cubic Mg3NiO4 (100) [Pm-3m]; r²SCAN+U; E_surf: 1.12 J m-2
cubic Sr6ZrO8 [Fm-3m], gap: HSE06; the Bethe-Salpeter equation (on r²SCAN's bands, from HSE06's gap); optical gap (first bright exciton, based on the HSE06 fundamental gap): 4.65 eV
CuHg2AlTe4 [Pmn21], (230) surface; r²SCAN; E_surf: 0.20 J m-2
tetragonal MoBe16Sn7Ge8As32 [P-4]; HSE06; computed bandgap energy: 1.18 eV
orthorhombic SmScO3 (samarium scandate) [Ibca], (111) facet; r²SCAN; E_surf: 0.92 J m-2
monoclinic Bi2Si2O7 [C2/m], F in an interstitial position; r²SCAN, against HSE06's band edges; acceptor transition level relative to the valence band maximum: 0.39 eV; deepest defect level measured from the nearest band edge: 0.39 eV
tetragonal CdIn2GeN4 [I-42m]; the study of doping limits (r²SCAN, against HSE06's band edges); depth of the n-type pinning level below the bottom of the conduction band: -1.82 eV; p-type doping limit relative to the valence band maximum: 2.04 eV; larger of the n-type and p-type doping limits: 2.04 eV
orthorhombic ScMg2Ni [Cmcm]; r²SCAN; formation energy: -0.18 eV atom⁻¹